First-principles data

PBEsol+DMFT predicts that antiperovskite Ni3ZnC has a calculated bandgap of 0.00 eV.
hybrid DFT (HSE06) gives In3Al4P7 (space group R3m) (on the lattice of In3Al4As7) a calculated bandgap of 1.85 eV.